{"formula": "TiO2(001) (anatase, hydroxylated, terminal OH at 4.7 nm⁻²)", "case": "surface Ti atom (bonded to 5 O, and to O of the adsorbate; 1.6 Å below the adsorbate-free surface's top heavy atom; one of 2 alike) beside intact adsorbed Si(nPr)(OMe)3, coverage 0.78 per nm²", "xc": "r2SCAN ΔSCF on r2SCAN+rVV10 geometries", "remark": "its lab check passed, but had no case like this; the real surface's full reconstruction is left out; less sure, as electrons probably drifted into a level that the hole pulls down; less sure for a transition metal in a compound", "Ti 2p3/2 core-level shift with respect to the substrate line [eV]": -0.09, "screening component of the substrate-referenced titanium 2p3/2 binding-energy shift [eV]": 0.12}
{"formula": "clean (100)-oriented TiN surface", "case": "surface Ti atom (bonded to 5 N, and to O of the adsorbate; 0.2 Å above the adsorbate-free surface's top heavy atom) beside the adsorbed product of the step Ti(OiPr)4 → Ti(OiPr)3* + OiPr*, coverage 0.86 per nm²", "xc": "RPBE ΔSCF on r2SCAN+rVV10 geometries", "remark": "its lab check passed, but had no case like this; not fully relaxed in its magnetic state; the product may have lower forms", "Ti 2p3/2 core-level shift with respect to the substrate line [eV]": 0.44}